Formula; Space group; Method; Result
tetragonal CdAg2GeTe4; I-42m, #121; r2SCAN+rVV10; "calculated density 5.98 g/cm^3; decomposition energy (negative if stable) 12 meV/atom; E_coh 2.88 eV/atom"
orthorhombic Ca12Si3O20H4; P21212, #18; DFT-r2SCAN; cell volume per atom 12.2 Å3/atom
orthorhombic magnesium cadmium oxide MgCd3O4; Cmmm, #65; DFT-r2SCAN; "shear elastic modulus 62 GPa; tensile modulus 163 GPa"
triclinic Ba2Mo2O5HF7; P-1, #2; DFT-r2SCAN; "self-trapped hole level depth 3.48 eV; EST(h⁺) 1.50 eV"